Crystal, Symmetry, Functional, Result
CuMoO₄, #63, HSE06, calculated min. direct gap 3.71 eV
Sc7Zr2S11, P-1, r²SCAN+rVV10, ΔHf -2.14 eV per atom